First-principles data

1. Cd3S2Se (Cc), (010) surface, 10.9 Å film: HSEsol theoretical smallest direct gap 2.180 eV
2. trigonal tantalum germanide TaGe$_{2}$ (P3$_{2}$12, #153), gallium substitutional on germanium, 1 in every 18 substituted: DFT (PBEsol) density of states within about 0.4 eV of the Fermi level 0.319 states/eV per atom
3. tetragonal LiSrBi intermetallic (P4/nmm, #129), (100) face, d$_{slab}$ = 7.2 Å: PET-OMAD-S (machine-learned potential) surface energy 0.72 J/m2
4. rhombohedral Rh$_{3}$Zn intermetallic (R$\bar{3}$m, #166), indium substitutional on zinc (site 2 of 2), 1 in every 9 substituted: DFT (r2SCAN) substitution energy 0.00 eV
5. tetragonal Ag$_{2}$Br$_{2}$Cl$_{3}$Cs$_{3}$(100) slab (I4/mmm, #139), d$_{slab}$ = 10.2 Å: DFT-LDA (remark: doubtful: it includes the strain energy of another functional's geometry) surface energy 0.23 J/m2
6. monoclinic MgLaCu$_{2}$Ga$_{2}$ intermetallic (C2/m, #12), neutral helium in an interstitial position, 24-atom simulation cell, with respect to the elemental phases: PET-MAD-S 1.6 (machine-learned potential) formation energy 1.37 eV
7. tetragonal Zr$_{4}$CuGa intermetallic (P4/mcc, #124), (101) face, d$_{slab}$ = 6.1 Å: HSEsol theoretical band gap 0.00 eV
8. monoclinic Cu$_{3}$F$_{4}$H$_{2}$O$_{2}$ (P2$_{1}$/c, #14), neutral vacancy on the oxygen sublattice, calculated in a cell of 44 atoms: hybrid DFT (HSE06) (remark: not the ground state) theoretical gap between filled and empty levels 0.531 eV, net spin moment of the cell 10 μB, largest spin moment on one atom 0.815 μB
9. SrMg5P4 (P-3m1): MACE-MPA-0 (machine-learned potential) bulk modulus 61 GPa
10. trigonal Ga$_{3}$N$_{2}$P(10$\bar{1}$0) slab (P31m, #157), d$_{slab}$ = 5.1 Å: DFT (PBEsol) surface energy 0.94 J/m2
11. tetragonal potassium lithium selenide KLiSe (P4/nmm, #129): DFT (r2SCAN) shear modulus (Hill average) 16.39 GPa, Young's modulus (Hill average) 40.86 GPa, elastic constant C11 54.01 GPa, elastic constant C12 10.64 GPa, elastic constant C13 17.83 GPa, elastic constant C33 41.52 GPa
12. triclinic indium aluminum arsenide In$_{2}$AlAs$_{3}$ (P1, #1), gallium substitutional on indium (site 1 of 4), 1 in every 12 substituted: r2SCAN+D3(BJ) (remark: doubtful: it includes the strain energy of another functional's geometry) substitution energy -0.16 eV